Compound  Symmetry  Case  Theory  Remark  Result
a-InGaZnO (In:Ga:Zn = 5:1:3)  -  O atom (bonded to 4 In at 2.15 to 2.22 Å), sample 5, generated by quenching, no defect introduced  HSE06 on r2SCAN geometries  such values missed their lab check; a learned potential made the glass  quadrupole coupling C_Q of ¹⁷O 3.61 MHz
2H-stacked MoTe₂ (P63/mmc) in which niobium substitutes for 4.17% of the molybdenum atoms (impurity density 5.4×10²⁰ cm⁻³)  -  non-SOC calculation, bulk layered phase, ordered array of charge-neutral dopants, undoped lattice constants from r2SCAN+rVV10  TASK on r2SCAN+rVV10 geometries  the same calculation in HSE06 missed its lab check  rise of the absorption edge (undoped host with as many holes in rigid bands) 0.100 eV; optical effective mass (undoped host with as many holes in rigid bands) 1.13 m_e; unscreened plasma energy (undoped host with as many holes in rigid bands) 0.813 eV
uncoated wurtzite-phase ZnO (101̄0)  -  ordered monolayer of the thiol C12H10S (R-SH → RS* + H*, R = biphenyl-4-yl, H* on a surface anion)  r2SCAN+rVV10 on rev-vdW-DF2 geometries  not checked against measurements; a small difference, which magnifies errors  reaction energy per added molecule (on going from 2.39 to 2.98 per nm², negative if favourable) -2.8 eV; reaction energy per added molecule (on going from 2.98 to 3.98 per nm², negative if favourable) -2.4 eV
oxygen-vacancy–nitrogen complex near the amorphous HfO₂/amorphous SiO₂ interface (model no. 2)  -  at a depth of 0.3 Å in amorphous HfO₂ from interface 1  HISS  one site in one model; not checked against measurements  binding energy (positive if bound) relative to a free N atom (charge +1 before and after) 5.06 eV; binding energy (positive if bound) relative to a free N atom (charge 0 before and after) 5.56 eV; binding energy (positive if bound) relative to a free N atom (Fermi level at the CBM of amorphous HfO2) 8.71 eV
clean, distorted cubic TaN(100) surface  -  Si atom (bonded to 2 H and 2 N, and to N of the surface) of intact adsorbed SiH2(NHtBu)2, coverage 0.65 × 10¹⁴ cm⁻²  r2SCAN+rVV10  the thin slab distorts; the surface is metastable, as it has a lower form  shortest bond length Si-H 1.63 Å; longest bond length Si-H 1.65 Å; shortest bond length Si-N 1.80 Å; longest bond length Si-N 1.81 Å; bond length Si-N (to the surface) 1.73 Å; height above the adsorbate-free surface's top heavy atom 1.2 Å
β-Si₃N₄  -  boron substituting for silicon adjacent to titanium substituting for silicon (B(Si)–Ti(Si)), charge 0, spin 1/2, about Cs symmetry, nucleus: Ti with 4 N at 1.86 to 1.96 Å, part of the defect, 1.96 Å from the atom with the most spin  PBEsol on HSE06 geometries  not checked against measurements  quadrupole coupling eQVzz/h of ⁴⁷Ti 23.5 MHz
the reaction CH3* → CH2* + H* on Si-terminated tetragonal MoSi2(112) precovered with 6.5 CH3 per nm²  -  1.24 nm² cell  rev-vdW-DF2  this method missed its lab check on clean surfaces' barriers; the surface itself rearranges; the layer rearranges into a higher form than its reference, and a lower one may exist; the layer has a lower arrangement that the search missed; may include a further rebuilding of the surface  activation barrier from the adsorbed reactant 0.48 eV
corundum (Al₂O₃)  -  magnesium substituting for aluminum adjacent to silicon substituting for aluminum (Mg(Al)–Si(Al)), charge -1, spin 1/2, about C1 symmetry, nucleus: O with 1 Si at 1.73 Å and 3 Al at 1.89 to 2.09 Å, 1.73 Å from the atom with the most spin  PBEsol on HSE06 geometries  this charge is never the stable one; the sign means little, as η is near 1  quadrupole coupling eQVzz/h of ¹⁷O -2.71 MHz
unmodified platinum (111)  -  ordered monolayer of the sulfonic acid C6H6O3S (R-SO3H → RSO3* + ½ H2, R = phenyl), areal density 4.28 nm⁻², 2-molecule supercell  rev-vdW-DF2  not checked against measurements; includes a rearrangement of the surface  reaction energy per molecule (from the uncoated surface and the gas, negative if favourable) -0.72 eV; reaction energy per area (from the uncoated surface and the gas, negative if favourable) -3.1 eV/nm²
a-InGaZnO (In:Ga:Zn = 2:1:3)  -  O atom (bonded to 4 Zn; 3.36 Å from the defect) at interstitial H (charge -1; as a hydroxyl; nearest metals Zn at 2.5 Å, In at 2.7 Å, Zn at 2.7 Å, Zn at 2.8 Å and In at 3.1 Å)  LAK on r2SCAN geometries  such values missed their lab check; a learned potential made the glass; metals trap two of the electrons, and in HSE06 such forms are almost never as stable as charge +1; includes a lasting rearrangement of the glass  quadrupole coupling C_Q of ¹⁷O 1.43 MHz
cubic Cr₃Si  Pm3̄n  randomly located chromium vacancy defects (V_Cr), 6.2 defects per 100 total sites or 8% of Cr sites, initial moments parallel, no phonons, isotropic average, spin-up and spin-down conductivities summed  r2SCAN + Kubo-Greenwood on PBEsol geometries  spin mixing could raise it; from only one cell; some moments ended antiparallel, which may not be the lowest order; this functional tends to overestimate metals' moments  residual resistivity 116 μΩ cm; residual resistivity per defect concentration 19 μΩ cm per % of sites
monoclinic HfO₂  -  fluorine substituting for oxygen adjacent to lanthanum substituting for hafnium (F(O)–La(Hf)), charge -1, spin 1/2, on the O site with 3 Hf at a mean 2.08 Å, about C1 symmetry, nucleus: Hf with 7 O at 2.07 to 2.25 Å, 3.17 Å from the atom with the most spin  HSE06  hardly checked against measurements for such a metal; this charge is never the stable one; the orbital term is left out, and may be large; the isotropic part lacks core polarization  isotropic ¹⁷⁷Hf hyperfine coupling a -19.5 MHz; axial ¹⁷⁷Hf hyperfine coupling b (A∥ = a + 2b) 6.43 MHz
polar orthorhombic (Pca21) HfO₂ with C on 3.12% of the anion sites and compensating vacancies on 3.12% of the O sites  -  Hf₃₂C₂O₆₀ supercell, zero stress  r2SCAN+rVV10  -  effective coordination number of Hf 6.6; mean bond length of Hf 2.133 Å; effective coordination number of O 3.4; mean bond length of O 2.130 Å; effective coordination number of C 3.4; mean bond length of C 2.222 Å
AlH(CH3) adsorbed on Al-terminated RuAl(100) precovered with 2.5 acac per nm²  -  1.61 nm² cell, acac: acetylacetonate  RPBE//rev-vdW-DF2  the same calculation in rev-vdW-DF2 missed its lab check on clean surfaces; the clean surface's cell may differ in width  change in adsorption energy from the clean surface (positive if weaker) -0.39 eV
amorphous In2O3  -  O atom (neighbours In at 2.08 Å (which has 5 O), In at 2.12 Å (3 O), In at 2.15 Å (6 O); 2.79 Å from the defect) at an O vacancy (charge 0; the missing O was bonded to 3 In; nearest metals In at 1.8 Å, In at 2.0 Å, In at 2.6 Å, In at 3.5 Å and In at 3.8 Å), 1 eV broadening, energy scale calibrated to ZnO's measured peak  LAK with a full core hole on r2SCAN geometries  such values missed their lab check; a learned potential made the glass; the structure isn't a minimum in HSE06  onset of the O K-edge absorption (where the cross-section reaches 0.25 Mb) 530.83 eV; centroid of the O K-edge absorption (over 528 to 548 eV) 537.97 eV; peak energy of the O K-edge absorption (1st of 2 peaks) 532.8 eV; peak energy of the O K-edge absorption (2nd of 2 peaks) 537.2 eV
Al on Ga's site near the interface of amorphous Al2O3 on amorphous InGaZnO4  -  2.2 Å into the amorphous InGaZnO4 from interface 1, at a site bonded to 5 O  HISS  one site in one model; a metastable level in HSE06; includes a wider rearrangement of the stack; involves a charge at which the stack's own anions bond to each other; the same calculation in HSE06 missed its lab check  transition level above valence band of amorphous InGaZnO4 (+2/+1) 2.42 eV
HfZrO4  Pc  Sr on Hf's site next to Ti on Hf's site, polar orthorhombic phase, Hf and Zr in alternate (001) planes, charge -1, spin 1/2, about C1 symmetry, nucleus: Ti with 6 O at 1.77 to 2.22 Å, part of the defect, 3.87 Å from the atom with the most spin  PBEsol on HSE06 geometries  this charge is never the stable one  net spin on the atom (in its Voronoi cell) 0.000 electrons
HfSiO₄ layer on the (001) surface of silicon  -  O atom (bonded to 2 Si at 1.61 to 1.68 Å with an angle of 135°; 1.6 Å from the defect's centre; 0.1 Å into the Si from the interface) at a Si dangling bond (backed by two Si and one O) (charge +1; 1.0 Å into the Si from the interface) in a stack  r2SCAN ΔSCF on HSE06 geometries  atoms' shifts narrowly missed their lab check; one small model of the interface  core-level O 1s binding-energy shift (relative to the same atom without the defect) 0.60 eV
the second transition state in the aqueous cleavage of the Si-C bond of Si(OH)2-CH2 in the ring Si(OH)2CH2(SiH2CH2)2 (a cluster model of SiC or SiCO) by HF  -  3 further explicit waters, etchant at 1 mol/L, associative path; at this point: Si-C breaks and 2 H transfers  ωB97M-V/SMD//B3LYP-D4  -  Si-C Wiberg bond order (bond to the leaving group) 0.15; intrinsic atomic orbital charge on the central Si 1.84 e; intrinsic atomic orbital charge on the leaving C -1.23 e
monoclinic ZnGaInO₄  P2/m  nitrogen substituting for oxygen adjacent to nitrogen substituting for oxygen (N(O)–N(O)), Ga and Zn ordered in rows, charge +2, spin 1, on the O site with 2 Ga and 2 Zn at a mean 1.99 Å and the O site with 3 In and 1 Zn at a mean 2.12 Å, about C1 symmetry, nucleus: Zn with 3 O at 1.96 to 2.00 Å and 1 N at 2.08 Å, 2.83 Å from the atom with the most spin  DD-PBE0 on HSE06 geometries  the ground state is unsure  quadrupole coupling eQVzz/h of ⁶⁷Zn 13.4 MHz; net spin on the atom (in its Voronoi cell) 0.051 electrons
transfer of one hydrogen atom from NH₃* to the surface, leaving NH₂*, on Rh(111) initially covered with 1.9 EtCp groups/nm²  -  cell cross-section 1.57 nm^2  RPBE//rev-vdW-DF2  the clean surface's cell may differ in width  energy of the transition state less that on the clean surface, both relative to the gas 0.26 eV
amorphous Ga-Zn oxide (Ga:Zn = 5:1)  -  Ga atom (with a share of the trapped electrons; neighbours O at 1.88, 1.92 and 1.95 Å; nearest metal Ga at 2.49 Å; 4.66 Å from the defect) at interstitial H (charge -1; as a hydroxyl; nearest metals Ga at 2.4 Å, Ga at 2.5 Å, Ga at 2.6 Å, Ga at 2.6 Å and Ga at 2.9 Å)  r²SCAN  a learned potential made the glass; metals trap two of the electrons; includes a lasting rearrangement of the glass  gain of s electrons in the atom's sphere (relative to the same atom without the defect) 0.07
bimolecular gas-phase exchange AlF₃ + SiH(CH₃)₃ → AlHF₂ + SiF(CH₃)₃  -  -  transition-state theory with Eckart tunneling on PBE0-D3(BJ)//ωB97X-D3(BJ)  not checked against measurements  log10 of the rate constant in cm³ molecule⁻¹ s⁻¹ (100 °C, high-pressure limit) -15.3; log10 of the rate constant in cm³ molecule⁻¹ s⁻¹ (200 °C, high-pressure limit) -15.1; log10 of the rate constant in cm³ molecule⁻¹ s⁻¹ (300 °C, high-pressure limit) -14.9; log10 of the rate constant in cm³ molecule⁻¹ s⁻¹ (400 °C, high-pressure limit) -14.8
bare TiN (100) substrate  -  surface Ti atom (bonded to 5 N, and to Br of the adsorbate; level with the adsorbate-free surface's top heavy atom) beside adsorbed atomic Br, coverage 0.86 × 10¹⁴ cm⁻²  PBEsol ΔSCF on r2SCAN+rVV10 geometries  its lab check passed, but had no case like this  core-level Ti 2p3/2 binding-energy shift (relative to the substrate's own line) 0.35 eV
a C dangling bond (backed by three Si, a C adatom over a second-layer C) near the interface of nitrided SiO2 on the polar faces of 4H-SiC  -  0.5 Å into the amorphous SiO2 from interface 1, the Si face, (0001), of 4H-SiC against nitrided SiO2, total charge 0, reaction: C-H → bare C + H in a nearby bond  r²SCAN  one path at one site in one model; the same calculation in HSE06 missed its lab check  reaction energy (final less initial state) 4.80 eV
perovskite SrZrO₃ with 1 In_Zr and 1 Nb_Zr substitutions in 8 formula units  -  space group P1̄, lowest-energy configuration sampled, fully relaxed at zero pressure  HSE06 on r2SCAN+rVV10 geometries  not checked against measurements  calculated band gap 4.3 eV
OH-functionalized amorphous SiO₂ (4.1 groups/nm²)  -  reaction O-H* + O-Ta(OEt)4* → (O)2Ta(OEt)3* + EtOH (later ligand exchange; following O-H* + Ta(OEt)5 → O-Ta(OEt)4* + EtOH; the grafted Ta is bonded to one O and one OH of the surface), slab area 1.45 nm² per cell  HSE06-D3(BJ)//r2SCAN+rVV10  r2SCAN+rVV10 missed its lab check on barriers; one patch of a glass that a learned potential made  activation barrier 0.36 eV; reverse barrier (from the adsorbed products) 0.59 eV; overall barrier (largest rise from any state to a later one, desorption included) 0.89 eV
monoclinic ZrO2  P21/c  S on O's site, charge -1, spin 1/2, on the O site with 3 Zr at a mean 2.09 Å, about C1 symmetry, nucleus: Zr with 7 O at 2.07 to 2.28 Å, 3.17 Å from the atom with the most spin  HSE06  not checked against measurements  quadrupole coupling eQVzz/h of ⁹¹Zr -9.53 MHz; field-gradient asymmetry η 0.57
(OH + H)/Ge(100)-(2×1) (one pair on each dimer, every OH on the same side of the row)  -  etch step (*Ge)2(*GeH)Ge(OH) + HF(g) → (*Ge)2GeF(OH) + *GeH2 (HF breaking the Ge-Ge dimer bond), at the Ge initially bonded to O at 1.80 Å and to Ge at 2.44, 2.45 and 2.51 Å, breaking its 2.51 Å bond, 1.28 nm² cell  HSE06-D3(BJ)//r2SCAN+rVV10  r2SCAN+rVV10 missed its lab check on barriers  activation barrier (from the adsorbed state) 1.83 eV; transition-state energy (relative to the separated reactants) 1.09 eV; reverse barrier 1.52 eV
amorphous In-Ga-Zn oxide (In:Ga:Zn = 5:1:6)  -  In atom (bonded to 6 O; 3.86 Å from the defect) at an O vacancy holding one H (charge -1; as H on metal; the missing O was bonded to 4 Zn; nearest metals Zn at 1.8 Å, Zn at 1.9 Å, Zn at 2.1 Å, Zn at 2.1 Å and Ga at 3.5 Å)  LAK on r2SCAN geometries  such values missed their lab check, which had only other elements; a learned potential made the glass; it may ionize in a larger cell; metals trap two of the electrons, and in HSE06 such forms are almost never as stable as charge +1  quadrupole coupling C_Q of ¹¹⁵In 161 MHz
Pt(111)/wz-Al₀.₆₇Sc₀.₃₃N(0001)/Pt(111) heterostructure under short-circuit conditions  -  8 cation planes, zigzag-chain ordering, coherently strained fcc Pt, abrupt single-domain, Ta-substituted first electrode plane at the top interface, P away from the top interface  RPBE on r2SCAN+rVV10 geometries  not checked against measurements; an electrode reconstructed  out-of-plane electric field in the film (negative if it opposes the polarization) 7.8 MV/cm
SiMe4 adsorbed on bare Al(111)  -  not dissociated, surface concentration 0.91E14 cm-2  vdW-DF2  the same calculation in r2SCAN+rVV10 missed its lab check  adsorption energy (negative if bound) -0.35 eV